DFT results

cubic HfSrO3, +1.6% uniaxial strain along [110] by SevenNet-0 (machine-learned potential) => strain energy 2.534 meV per atom, uniaxial stress σ (positive in tension) 3.586 GPa
titanium tungsten oxide TiWO4 in Cmmm, #65, +2.4% biaxial strain in the (001) plane by DFT (PBE) (remark: doubtful) => strain energy 15.78 meV per atom
SnGeSi in Cm, -1.6% biaxial strain in the (001) plane by GFN1-xTB (tight binding) => strain energy 4.275 meV per atom, half-trace of the in-plane stress tensor (compression negative) -1.643 GPa
In5Sb3As2 in I-4m2, -2.25% biaxial strain in the (001) plane, other dimensions held by vdW-DF2 (remark: doubtful) => strain energy 8.264 meV per atom
B1 ScN, -1.2% uniaxial strain along [110] by PET-MAD-S 1.6 (machine-learned potential) => strain energy 2.168 meV per atom, uniaxial stress σ (positive in tension) -5.083 GPa
ordered GaTe0.75Se0.25 in P3m1, #156, +1.5% biaxial strain in the (0001) plane by PBE+D3(BJ) => strain energy 3.149 meV per atom, half-trace of the in-plane stress tensor (compression negative) 1.238 GPa
titanium selenide TiSe in Pnma, #62, +1.6% uniaxial strain along [100] by SevenNet-0 (machine-learned potential) => strain energy 0.886 meV per atom, uniaxial stress σ (positive in tension) 1.058 GPa
SnSeS, ultrathin sheet, +3% biaxial strain in its plane by PET-OMat-S (machine-learned potential) => strain energy 16.36 meV per atom, avg. in-plane σ_2D (tension > 0) 1.973 N/m
Pb4SnS4Se in R3m, -1.6% biaxial strain in the (11-20) plane by SevenNet-l3i5 (machine-learned potential) => strain energy 3.838 meV per atom, half-trace of the in-plane stress tensor (compression negative) -1.439 GPa
ordered Ge0.5Si2.5N4 in Pm, #6, +2% biaxial strain in the (001) plane by DFT (PBEsol) => strain energy 11.46 meV per atom, half-trace of the in-plane stress tensor (compression negative) 8.395 GPa
cobalt hafnium germanide Co4Hf4Ge7 in I4/mmm, #139, +0.5% biaxial strain in the (001) plane by DFT (PBE) => strain energy 0.841 meV per atom, half-trace of the in-plane stress tensor (compression negative) 1.778 GPa
brookite TiO2 in Pbca, -3% uniaxial strain along [001] by Buckingham (force field) => strain energy 6.323 meV per atom, uniaxial stress σ (positive in tension) -6.444 GPa
15R-SiC, +2.25% shear strain between [0001] and [11-20] by PET-MAD-S 1.6 (machine-learned potential) => strain energy 2.338 meV per atom, shearing stress 3.279 GPa
palladium platinum telluride PdPt2Te3 in Cmc21, #36, +2% biaxial strain in the (001) plane, other dimensions held by DFT (PBE) (remark: doubtful) => strain energy 11.95 meV per atom
cesium platinum iodide Cs2PtI6 in Fm-3m, #225, +2.4% biaxial strain in the (001) plane, other dimensions held by SevenNet-l3i5+D3(BJ) (machine-learned potential) => strain energy 3.751 meV per atom, half-trace of the in-plane stress tensor (compression negative) 0.576 GPa
tungsten sulfide WS2 in P63/mmc, #194, -1% uniaxial strain along [11-20] by GFN1-xTB (tight binding) => strain energy 1.083 meV per atom, uniaxial stress σ (positive in tension) -2.043 GPa